Calculated properties

formula & case & functional & remark & ΔE$_{ads}$ (negative means binding) [eV] \\
\hline
1,3-diisopropyltriazene adsorbed on α-cristobalite SiO2(101) with 4.9 single silanols per nm² & undissociated, 0.61 molecules/nm² & r2SCAN+rVV10 & this method missed its lab check & -1.06 \\